Calculated properties

Within r2SCAN meta-GGA, a Zn atom (bonded to 4 O and 1 H; to 4 O without the defect; 1.93 Å from the defect) at an O vacancy holding one H (charge -1; as H on metal; the missing O was bonded to 1 In and 3 Zn; nearest metals Zn at 1.6 Å, Zn at 1.9 Å, In at 2.1 Å, Zn at 2.5 Å and Zn at 3.1 Å) in amorphous In-Zn mixed oxide with a molar In-to-Zn ratio of 1:5 (remark: such values missed their lab check; a learned potential made the glass; it may ionize in a larger cell; metals trap two of the electrons, and in HSE06 such forms are almost never as stable as charge +1; the sign means little, as η is near 1) is found to have a ⁶⁷Zn C_Q of -22.7 MHz and an EFG tensor asymmetry of 0.94.
Within LAK on r²SCAN geometries, a Zn atom (bonded to 4 O at 1.91 to 1.99 Å) in amorphous Ga-Zn mixed oxide with a molar Ga-to-Zn ratio of 1:5 (quenched structure 7, no defects) (remark: such values missed their lab check; a learned potential made the glass) is found to have a ⁶⁷Zn C_Q of 15.8 MHz.
Within LAK on r²SCAN geometries, a Zn atom (bonded to 5 O at 2.01 to 2.25 Å) in amorphous Ga-Zn mixed oxide with a molar Ga-to-Zn ratio of 1:1 (quenched structure 7, no defects) (remark: such values missed their lab check; a learned potential made the glass) is found to have a ⁶⁷Zn C_Q of 15.1 MHz.